Simulation summary

an O vacancy with added F near the interface of orthorhombic Hf0.5Zr0.5O2(100) on amorphous SiO2, 0.3 Å into the orthorhombic Hf0.5Zr0.5O2 from interface 1 | r2SCAN (remark: one site in one model; shallow levels aren't counted) | stable charge across the gap of orthorhombic Hf0.5Zr0.5O2 1 e
amorphous InGaZnO4 (cooled at 3 K/ps), O atom (of those within 4 Å) whose 1s level changes most at an O vacancy (charge +2) | r2SCAN with half a core hole (remark: such values missed their lab check; a learned potential made the glass; some sites aren't minima in HSE06; some sites include a lasting rearrangement of the glass) | O K-edge absorption centroid shift relative to the same atom without the defect, averaged over 16 sites -0.09 eV | change in centroid energy of an atom's O K-edge absorption on introducing the defect, lowest of 16 sites -0.62 eV | change in centroid energy of an atom's O K-edge absorption on introducing the defect, highest of 16 sites 0.44 eV | variability (1 SD) of the shift in the intensity-weighted mean energy of the O K-edge absorption across 16 sites 0.26 eV
gaseous Fe(CO), name: carbonyliron | B2GP-PLYP-D3(BJ)//ωB97X-D3(BJ) (remark: this method's mean absolute error is over its lab check's limit; a ground state's spin is unsure; the neutral has a lower form) | IP_ad 6.60 eV
aluminum (Al) (space group Fm-3m), silicon replacing aluminum at the 60-degree (1/2)⟨110⟩ dislocation, b = 1/2⟨110⟩, line direction ⟨110⟩, slip plane (111), defect spacing of 8.5 Å along the line | PBEsol | distance between Si and its closest neighboring atom in the bulk 2.82 Å | Löwdin partial charge of Si in bulk material 0.04 e
body-centred cubic W(110) / Cl / body-centred cubic W(110) stack with Cl at 12.3 × 10¹⁴ cm⁻², written bottom/top, parallel close-packed rows | r2SCAN (remark: this method missed its lab check; an idealized interface; a small or negative work is unsure; a lower structure may exist) | work of separation W_sep at the weakest plane 0.07 J/m^2
SiGe (F-43m) with Ga on 6.25% of the Ge sites (1.5×10²¹ cm⁻³), ordered alloy, periodic array of neutral dopants, at the undoped r2SCAN lattice, no spin-orbit coupling | TASK on r2SCAN geometries (remark: not checked against measurements) | ε_v − ε_F 0.476 eV | E_C − E_F 1.495 eV
amorphous mixed oxide of indium, gallium and zinc in the atomic proportions 10:1:1, O atom (bonded to 3 In and 1 Ga; 3.55 Å from the defect) at interstitial H (charge -1; as H on metal; nearest metals In at 1.8 Å, In at 1.9 Å, Ga at 3.1 Å, Ga at 3.3 Å and In at 3.3 Å) | r2SCAN (remark: such values missed their lab check; a learned potential made the glass; usually not the lowest form at this charge; includes a lasting rearrangement of the glass) | electric quadrupole coupling constant C_Q of the O-17 nucleus -1.90 MHz | asymmetry parameter η of the electric field gradient tensor 0.66
two-atom system of uncharged Rh and Ag in free space, head-on impact, CM-frame energies, lowest electronic state obtained | scalar-relativistic CCSD(T) (remark: not checked against measurements) | minimum approach distance at an energy of 1000 eV 0.699 Å | minimum approach distance at an energy of 3000 eV 0.502 Å
dissociative electron attachment to gas-phase IrH(CO) yielding H⁻ and Ir(CO) | r2SCAN-D4//ωB97X-D3(BJ) (remark: not checked against measurements; includes a large, rough spin-orbit shift) | 0 K thermochemical threshold energy 2.12 eV
borophosphosilicate glass with three B and two P to 14 Si (modelled as Si28B6P4O75), reaction P-O + NH3 → P-NH2 + H-O of one molecule with one P-O bond, at one 1.56 Å bond picked for a low transition state, with the attacked P bonded to 4 O, and the leaving O to 1 B and 1 P at an angle of 110° to the bond | r2SCAN+rVV10 (remark: this method missed its lab check on reaction energies; the glass is a bond-switching model; other bonds change too; includes a lasting rearrangement of the glass) | E(product) − E(empty glass) − E(free molecule) -0.16 eV
amorphous In-Ga-Zn oxide (In:Ga:Zn = 3:1:1), In atom (with a share of the trapped electrons; neighbours O at 2.06, 2.24 and 2.25 Å; nearest metal In at 2.89 Å; 4.09 Å from the defect) at interstitial H (charge -1; as a hydroxyl; nearest metals Zn at 2.3 Å, Zn at 2.5 Å, In at 2.5 Å, In at 2.8 Å and Ga at 3.0 Å) | r2SCAN (remark: such values missed their lab check, which had only other elements; a learned potential made the glass; metals trap two of the electrons, and in HSE06 such forms are almost never as stable as charge +1; includes a lasting rearrangement of the glass) | ¹¹⁵In NMR quadrupolar coupling parameter C_Q -448 MHz | asymmetry parameter η of the electric field gradient tensor 0.46
the gas-phase dissociative ionization e⁻ + SiF2(OiPr) → SiF(OiPr)⁺ + F + 2 e⁻ | B2GP-PLYP-D3(BJ)//ωB97X-D3(BJ) (remark: not checked against measurements) | 0 K thermochemical threshold energy 13.61 eV
Si(100)-(2×1), with one NH2 and one H on each dimer, and every NH2 on the same side of the row, band of the Si-H stretch of SiH bonded to three Si (one mode per cell) at the reacting site after the step N-H* + SiMe3(NMe2) → N-SiMe3* + HNMe2, 1.2 nm² cell | PBEsol (remark: the product may have lower forms) | mean bond length ⟨r⟩ of the stretching bonds 1.509 Å
hafnium-doped wurtzite Al0.75Sc0.25N (12.5% of the cation sites) with 4.17% compensating cation vacancies, zero stress, one Al28Sc12Hf6N48 SQS supercell, best unconstrained minimum-energy path found for switching 48 f.u. | r2SCAN (remark: not checked against measurements) | ferroelectric switching barrier 39.0 meV per formula unit
SiCl3OCH(CH3)2* → CH3CH(CH3)O* + SiCl3* on the Si-terminated C49-TiSi2(021) surface (a < c < b) | harmonic transition-state theory on optB88-vdW//rev-vdW-DF2 (remark: the same calculation in rev-vdW-DF2 missed its lab check on barriers; a lower path, on which other bonds change too, may exist) | log10 k_f(200 °C) in s⁻¹ -3.4 | log10 k_f(300 °C) in s⁻¹ -0.8 | log10 k_f(400 °C) in s⁻¹ 1.0 | log10 of the reverse rate constant in s⁻¹ at 300 °C, per site at unit coverages -8.3 | log10 of the reactive sticking probability at 300 °C -12.2
splitting of an adsorbed CCHCHC molecule into 2 CHC adspecies on Ru(10-15) | harmonic transition-state theory on r2SCAN+rVV10//rev-vdW-DF2 (remark: the same calculation in rev-vdW-DF2 missed its lab check on barriers) | log10 k_f(200 °C) in s⁻¹ 4.2 | log10 k_f(300 °C) in s⁻¹ 5.8 | log10 k_f(400 °C) in s⁻¹ 6.9 | log10 of the reverse rate constant in s⁻¹ at 300 °C, per site at unit coverages -1.2
amorphous In-Ga-O with In:Ga = 3:1, O atom (neighbours Ga at 1.83 Å (which has 4 O), In at 2.10 Å (5 O), In at 2.13 Å (5 O); 3.0 Å from the defect) at an O vacancy holding one H (charge +1; as H on metal; the missing O was bonded to 3 In and 1 Ga; nearest metals Ga at 1.7 Å, In at 2.2 Å, In at 2.5 Å, Ga at 3.3 Å and In at 3.4 Å) | LAK ΔSCF on r2SCAN geometries (remark: not checked against measurements; a learned potential made the glass; without the cell's charged background, about 0.2 eV higher per unit of positive charge) | O 1s core-level binding energy shift relative to the O average in the defect-free film 0.01 eV
BHBr2 adsorbed on Mo(111) | r2SCAN+rVV10//rev-vdW-DF2 (remark: the same calculation in rev-vdW-DF2 missed its lab check on binding energies) | harmonic Gibbs free energy of adsorption at 10 Pa and 200 °C -1.95 eV | harmonic Gibbs free energy of adsorption at 10 Pa and 300 °C -1.70 eV | harmonic Gibbs free energy of adsorption at 10 Pa and 400 °C -1.44 eV
amorphous mixed oxide of indium, gallium and zinc in the atomic proportions 4:2:3, In atom (bonded to 6 O; to 5 O without the defect; 3.51 Å from the defect) at interstitial H (charge -1; as H on metal; nearest metals In at 1.8 Å, In at 2.0 Å, Ga at 2.1 Å, In at 2.6 Å and In at 3.5 Å) | LAK on r2SCAN geometries (remark: such values missed their lab check, which had only other elements; a learned potential made the glass; usually not the lowest form at this charge; the sign means little, as η is near 1) | ¹¹⁵In NMR quadrupolar coupling parameter C_Q -303 MHz
Sb4 cluster on freestanding monolayer MoS2 with one in 16 top S atoms missing, not reacted with the substrate | r2SCAN+rVV10 (remark: this method missed its lab check; the flat form isn't level) | energy of the heaped or upright form less the flat-lying form -2.25 eV
gallium nitride (GaN) (space group P6_3mc), boron on a gallium site at an I1-type (0001) stacking fault, in the q = 0 charge state | r2SCAN | QTAIM charge of B in the site adjacent to the fault plane 2.19 e | nearest-neighbor distance of B on the site nearest the fault plane 1.667 Å | Bader charge of B far from the fault 2.19 e | B nearest-neighbour distance far from the fault plane 1.667 Å | V_rel (far from the fault) -13.1 Å³
Ni (space group Fm-3m), H trapped at a vacancy, ferromagnetic, H next to 5 Ni | RPBE (remark: rough, from a coarse k-mesh) | trace of the relaxation volume tensor -2.3 Å³
the second transition state in the aqueous cleavage of the Si-O bond of Si(CH3)(OH)2-OSi(OH)3 (a cluster model of a low-k organosilicate) by HF with H3O⁺, 3 further explicit waters, etchant at 1 mol/L, its parts already together, associative path; at this point: H transfer | B3LYP-D4/C-PCM | length of the Si–O bond to the leaving group 1.864 Å | imaginary frequency (absolute value) 516 cm-1
aluminum nitride (AlN), C atom occupying a N lattice site next to a N monovacancy, charge -1, spin 1/2, about Cs symmetry, nucleus: N with 4 Al at 1.86 to 1.91 Å, 1.9 Å from the atom with the most spin, mean of 2 alike | DD-PBE0 on HSE06 geometries (remark: the sign means little, as η is near 1) | ¹⁴N nuclear quadrupole coupling constant 0.27 MHz